Formula, Symmetry, System, Theory, Remark, Result, measured
Pb2SnTiO6, P4mm, -, DFT-PBEsol, -, unit-cell edge length a 3.993 Å; length of lattice vector c 8.174 Å, -
WMoO6, Pm, "atomically thin sheet, layer count 1", rVV10, -, hole effective mass m_h* harmonically averaged over directions 1.219 mₑ, -
InGaAsSb(11-20) surface, P3m1, 8.7 Å thick layer, DFT-PBEsol, doubtful: it includes the strain energy of another functional's geometry, surface energy per unit area 0.3 J/m2, -
MgCr2O4, I4_1/amd, "neutral vacant oxygen site, cell size N_atoms = 28", PBE+U, -, total magnetic moment per cell 0.000 Bohr magnetons; max. atomic spin moment m_s 3.205 Bohr magnetons, -
CuSn4AuBi4, C2, "(100) surface, 6.6 Å film", PBE+D3(BJ), -, work function 3.8 eV, -
Rb2SnBr2I4, Imm2, -, DFT-PBE, -, E_form -1.1 eV atom⁻¹, -
BP, P6_3/mmc, "neutral vacant boron site, P-rich case, periodic cell with 48 atoms", DFT (LDA), doubtful: it includes the strain energy of another functional's geometry, E_form 4.3 eV, -
wurtzite AlP(10-10) surface, P6_3mc, 16.7 Å thick layer, DFT (LDA), -, calculated minimum direct band gap 1.862 eV, "bulk AlP (F-43m): smallest direct gap = 3.6 eV (298 K, at zone centre)"